Computed values

formula	space group	method	result	experiment
zinc selenogallate (ZnGa2Se4)	P-42m, no. 111	DFT (r2SCAN)	density 5.14 g/cm³; energy above competing phases 9 meV/atom; cohesive energy 3.23 eV/atom	ZnGa2Se4 (phase not stated): density 5.21 g/cm³ (structure assignment uncertain)
CuMnTe4	P2/m	r2SCAN+rVV10	density 6.67 g/cm³; energy above competing phases 38 meV/atom; cohesive energy 3.13 eV/atom; states at Fermi level 0.48 per eV per atom	-